Simulation summary

1. CaAgTe₂ (space group P4/mmm), using the CaAgSe₂ cell parameters: TPSS N(E) within ~0.2 eV of E_F 0.406 states/eV per atom, average v_F 5.986 10⁵ m/s